[r2SCAN+rVV10] amorphous Si3N4 with 4.3×10¹⁴ cm⁻² NH2 and 4.3×10¹⁴ cm⁻² NH, reaction N-H* + SiMe2(nOct)(NMe2) → N-SiMe2(nOct)* + HNMe2 (SiMe2(nOct)(NMe2) = (dimethylamino)dimethyl(octyl)silane), 2.33 nm² supercell (remark: its edge-sharing tetrahedra may be unusually reactive; one patch of a glass that a learned potential made; the slab has a lower form): Si–N bond length of the newly formed bond in the product = 1.74 Å